Cr3Al8 (space group C2/m) by r2SCAN meta-GGA -> mean Cr Bader volume 15.6 Å^3, mean Al Bader volume 14.5 Å^3
CaCuAgSn2 (space group I-4m2) by r2SCAN meta-GGA -> CIELAB lightness L* 71, a* 1, CIELAB b* (+ yellow, − blue) -8, metric chroma C*_ab 8